Calculated properties

According to B2GP-PLYP-D3(BJ)//ωB97X-D3(BJ), electron-impact ion-pair formation from gas-phase PO2Cl giving PO2⁺ and Cl⁻ (remark: not checked against measurements) has a thermochemical threshold energy at 0 K of 10.59 eV.